Computed values

compound & space group & theory & E_form [eV per atom] \\
\hline
CdRbSbCl6 & P312, #149 & r2SCAN & -1.40 \\
ordered Hg0.4Zn0.6Se & R3m, #160 & SevenNet-0 (machine-learned potential) & -0.49 \\
NbTaPbBaO6 & F-43m, #216 & r2SCAN & -2.67 \\
NiRuWSi3 & R3m, #160 & PET-OMat-S (machine-learned potential) & -0.14 \\